Calculated properties

Crystal, Symmetry, System, Method, Remark, Result, experiment
Zn4Hg3Te7, #8, -, DFT-PBEsol, -, calculated band-gap energy 0.22 eV, -
PF3, #40, -, HSE06+D3, -, mean atomic volume 18.2 A^3/atom, -
HfFr2F6, #164, -, PET-MAD-S 1.6 (machine-learned potential), -, bulk modulus K 19 GPa, -
CuAu-I ordered In0.5Ga0.5As, -, -, GW (G0W0@HSE06), -, calculated band-gap energy 0.87 eV, "In0.5Ga0.5As (alloy, F-43m): band gap = 0.72 eV (polycrystal, 300 K, direct, n = 5e16 to 2.5e18 cm-3, photoconductivity)"
B5PAs2Sb2, #44, -, PET-OMAD-S (machine-learned potential), -, mean atomic volume 14.7 A^3/atom, -
MgHg2STe2, Cm, at 2 GPa, DFT-HSE06, -, cell parameter a 14.56 Å; lattice parameter b 4.417 Å; unit-cell edge length c 6.158 Å; ρ 6.587 g cm⁻³; average nearest-neighbor distance ⟨d_NN⟩ 2.576 Å; shortest Mg nearest-neighbour distance 2.401 Å, -
GaCuPd2, #123, -, DFT-PBEsol, -, mean atomic volume 13.5 A^3/atom, -
Ni4FeRu, #47, -, DFT-PBEsol, -, ΔE_f 0.02 eV atom⁻¹, -
MnSe2, #164, moments aligned in the same direction, LDA+SOC, -, total magnetic moment per atom 0.86 μB per atom, "MnSe2 (P-3m1): saturation moment per atom = 1.3 μB (monolayer, film, approximate, MBE-grown on GaSe-seeded GaAs)"
Ni2NpGe2, #139, -, DFT (LDA), not the ground state, density of states N(E) averaged over approximately E_F ± 0.2 eV 2.251 states/eV per atom; spin polarization near E_F 62.17 %; largest single-site spin moment (m_max) 3.305 Bohr magnetons, -
FeMn5, #38, -, DFT-r2SCAN, -, ρ 8.869 g cm⁻³; average nearest-neighbor distance ⟨d_NN⟩ 2.426 Å; cell parameter a 3.946 Å; lattice parameter b 2.453 Å; unit-cell edge length c 12.79 Å; average Fe-site bond length (12 nearest neighbors) 2.438 Å, -
PbBiPO6, P312, -, LMBJ, -, m_e* 0.52 m_0, -